Computed values

According to DFT-r2SCAN, YTl2BiSe3S (No. 6) has an effective mass of electrons of 0.22 m_e. At the optPBE-vdW level, CsNaMg2SbAs (No. 44) shows an effective mass of electrons of 0.13 m_e. At the optB88-vdW level, CaAl4As4Se (No. 160) shows an effective mass of electrons of 0.13 m_e. According to DFT-PBEsol, Hf2Ni2AlSb (No. 122) has an effective mass of electrons of 0.51 m_e. According to TASK, K2AuCuSe2 (No. 12) has an effective mass of electrons of 0.46 m_e. According to r²SCAN-L, CdZrO3 (No. 62) has an effective mass of electrons of 0.38 m_e. At the optB88-vdW level, Cs4Na2Li2Te3Se (No. 42) shows an effective mass of electrons of 0.23 m_e. At the r²SCAN+D3(BJ)-ATM level, AlNbO4 (No. 30) (remark: doubtful) shows an effective mass of electrons of 3.19 m_e. According to PBEsol+D3, Ag2GaBTe2Se2 (C2) has an effective mass of electrons of 0.11 m_e. At the DFT-r2SCAN level, Li2CdGeS2Te2 (Fmm2) shows an effective mass of electrons of 0.31 m_e. According to PBEsol+D3, Mg2CuAlSe4 (No. 121) has an effective mass of electrons of 0.15 m_e. At the DFT-PBEsol level, BeAl2Te4 (No. 82) (remark: doubtful) shows an effective mass of electrons of 1.43 m_e. According to TASK, Y2Ag2TeSSe2 (Cm) has an effective mass of electrons of 0.45 m_e. At the DFT-r2SCAN level, FrCs3At4 (Im-3m) shows an effective mass of electrons of 0.24 m_e. At the BLYP level, Ca2Cd3ZnO6 (C2) shows an effective mass of electrons of 0.32 m_e. At the r²SCAN+D3(BJ) level, Hf3Zr2S6Se4 (No. 156) shows an effective mass of electrons of 0.76 m_e. According to DFT-r2SCAN, ZnHfO3 (R-3) has an effective mass of electrons of 0.41 m_e. According to DFT (LDA), Ga2Al2As2PSb (No. 3) has an effective mass of electrons of 0.10 m_e. At the MS-PBEl level, CdGaSbS (No. 160) shows an effective mass of electrons of 0.05 m_e. At the MVS level, MgHg2Zn2S5 (No. 44) shows an effective mass of electrons of 0.22 m_e. At the DFT (LDA) level, La2InFeO6 (No. 148) (remark: not the ground state; doubtful) shows an effective mass of electrons of 3.82 m_e. According to SCAN, Sn2TeSe2S4 (No. 5) has an effective mass of electrons of 0.52 m_e. At the DFT-PBEsol level, Ga2STe2 (No. 9) shows an effective mass of electrons of 0.25 m_e. At the SCAN+rVV10 level, K2TeO4 (I-42m) shows an effective mass of electrons of 0.76 m_e.